Computed values

r2SCAN ΔSCF on r2SCAN+rVV10 geometries run on α-cristobalite SiO2(101) surface with 4.9 single silanol groups per nm², O atom (in C6H19GaHfN3O2; bonded to Ga and Hf) of the adsorbed product of the step Ga-O-H* + Hf(NMe2)4 → Ga-O-Hf(NMe2)3* + HNMe2 (earlier: GaMe3 binds at O-H and loses Me as CH4, then H2O replaces the grafted group's Me with OH, releasing CH4 (twice)), coverage 0.61 × 10¹⁴ cm⁻² (remark: not checked against measurements; the product may have lower forms) finished: core-level O 1s binding-energy shift (relative to O bonded to 2 H in gaseous H2O) = -3.85 eV, initial-state part of the O 1s shift (relative to O bonded to 2 H in gaseous H2O) = -0.30 eV, final-state (screening) part of the O 1s shift (relative to O bonded to 2 H in gaseous H2O) = -3.55 eV
TASK on r2SCAN+rVV10 geometries run on shorted MFM stack of WSi2(110)/o-ZrO2(001) (Pca21)/WSi2(110), 8 cation planes thick, tetragonal WSi2 strained to fit the film, abrupt single-domain model, polarization counted from cubic fluorite (remark: the same calculation in HSE06 missed its lab check; the electrode is strained by up to 7.2%) finished: electron barrier (interface that the polarization points away from) = 1.61 eV, electron barrier (interface that the polarization points toward) = 2.41 eV, hole barrier (interface that the polarization points away from) = 3.52 eV, hole barrier (interface that the polarization points toward) = 2.73 eV
r2SCAN+rVV10 run on antipolar orthorhombic (Pbca) ZrO2 with Cd on 3.12% of the cation sites and compensating vacancies on 1.56% of the O sites, stress-free, one quasi-random Zr31CdO63 cell finished: mean Bader charge of Cd = 1.33 e, mean Bader charge of Zr = 2.69 e, mean Bader charge of O = -1.34 e
BEEF-vdW on rev-vdW-DF2 geometries run on pristine (110) facet of Mo, ordered monolayer of the alcohol C12H26O (R-OH → RO* + ½ H2, R = dodecyl), 3.58 × 10¹⁴ molecules/cm², 1 per cell (remark: this kind of calculation missed its lab check; such changes were mostly too negative) finished: change in work function on coating = -1.56 eV
r2SCAN+rVV10 run on layered hexagonal (held flat) AlN with In on 33.3% of the cation sites, clamped to the wurtzite phase's (0001) plane at +3% biaxial strain, one quasi-random Al32In16N48 cell finished: effective coordination number of Al = 3.7, mean bond length of Al = 1.893 Å, effective coordination number of In = 4.1, mean bond length of In = 2.115 Å, effective coordination number of N = 3.5, mean bond length of N = 1.940 Å
r2SCAN with semicore states run on a-InGaZnO4 (low density, 5.53 g/cc), O atom (bonded to 1 In, 1 Ga and 1 Zn at 1.82 to 2.15 Å), defect-free, melt-quenched sample 4 (remark: such values missed their lab check; a learned potential made the glass) finished: quadrupole coupling C_Q of ¹⁷O = 5.86 MHz
r2SCAN+rVV10 run on clean (111) surface of copper, reaction Hf(NMe2)4 → C8H23HfN4* + H* (by C-H scission; Hf(NMe2)4 = tetrakis(dimethylamido)hafnium) at a full inhibitor layer of acetylacetone (enol) (bound by Hacac → C5H7O2* + ½ H2; 2.7 per nm²), less one molecule per cell,, simulation cell cross-section 1.48 nm² (remark: the inhibitors move aside, over an unknown barrier) finished: Bader charge of the reacting C atom at the transition state = 0.50 e, Bader charge of the reacting H atom at the transition state = -0.24 e
LAK on r2SCAN geometries run on crystalline InGaZnO4 (R3m) at a substitutional Al doping level of 1.4×10²¹/cm³ (Ga-site fraction 11.1%), non-SOC calculation, crystal with distinct Ga and Zn layers, ordered array of charge-neutral dopants, undoped lattice constants from r2SCAN (remark: not checked against measurements) finished: number of free carriers per dopant in the host's bands = 0.00
scalar-relativistic PBE0 run on neutral As atom interacting with a second neutral As atom in vacuum, pair energy minus the sum of the isolated-atom energies, lowest state found (remark: not checked against measurements) finished: interaction energy (1.2 Å apart) = 46.35 eV, interaction energy (1.3 Å apart) = 28.59 eV, interaction energy (1.4 Å apart) = 16.69 eV, interaction energy (1.5 Å apart) = 8.730 eV, interaction energy (1.6 Å apart) = 3.483 eV, interaction energy (1.8 Å apart) = -1.921 eV
scalar-relativistic MP2 run on isolated system of one neutral iodine atom and one neutral barium atom, pair energy minus the sum of the isolated-atom energies, lowest state found (remark: not checked against measurements; less sure, as one determinant describes the pair poorly) finished: interaction energy (0.8 Å apart) = 818.1 eV
transition-state theory on optB88-vdW//r2SCAN+rVV10 run on non-crystalline Al2O3 with 7.2 surface OH groups per square nanometer, H2 adsorbed on a full inhibitor layer of methanethiol (bound by MeSH + OH* → CH3S* + H2O; 4.5 per nm²), lateral cell area 1.11 nm², under 10 Pa of gas (remark: r2SCAN+rVV10 missed its lab check on layers' densities and losses; one patch of a glass that a learned potential made; the slab has a lower form) finished: log10 of the equilibrium fractional coverage by the intact molecule, ignoring reactions (250 °C) = -7.3
PBE0-D3(BJ) run on gas-phase reaction Fe(PF3)5 → Fe(PF3)4 + PF3 (remark: this method missed its lab check) finished: bond dissociation enthalpy at 298 K = 159.3 kJ/mol, reaction entropy at 298 K and 1 bar = 224 J/(mol K)